First-principles data

HSE06 hybrid DFT predicts that interstitial hydrogen in amorphous indium germanium oxide (In:Ge = 5:1) (Δμ = 0 relative to ½H$_{2}$, E$_{F}$ = CBM, sample 6 with 155 atoms) (remark: a learned potential made the glass; not checked against measurements) has a formation energy at the most stable site (charge +1) of -1.43 eV and a formation energy at the most stable site (charge -1, counting only the hydride at -1) of 1.11 eV.

HISS gives interstitial hydrogen in amorphous tin zinc oxide (Sn:Zn = 1:1) (Δμ = 0 relative to ½H$_{2}$, E$_{F}$ = CBM, sample 2 with 155 atoms) (remark: a learned potential made the glass; not checked against measurements; corrected for the glass's own relaxation) a formation energy at the most stable site (charge -1, counting only the hydride at -1) of 0.03 eV.

DD-PBE0 gives amorphous indium tin zinc oxide (In:Sn:Zn = 4:1:1 in atomic ratio) with interstitial hydrogen (Δμ = 0 relative to ½H$_{2}$, E$_{F}$ = CBM, sample 2 with 150 atoms) (remark: a learned potential made the glass; not checked against measurements) a formation energy at the most stable site (charge +1) of -1.30 eV and a formation energy at the most stable site (charge -1, counting only the hydride at -1) of 0.69 eV.